Calculated properties

formula & space group & method & shear modulus [GPa] & Young's modulus [GPa] \\
\hline
tetragonal KVN₂ (potassium vanadium nitride) & P4/nmm, No. 129 & r2SCAN+rVV10 & 40 & 103 \\
tetragonal LaEuSi₄ (lanthanum europium silicide) & I4̄m2, No. 119 & r2SCAN & 45.8 & 114 \\
rhombohedral PbCdF₆ (lead cadmium fluoride) & R3̄, No. 148 & r2SCAN+rVV10 & 15 & 39 \\
trigonal KCaAu₂Sb₂ (potassium calcium gold antimonide) & P3̄m1, No. 164 & r2SCAN+rVV10 & 20 & 53 \\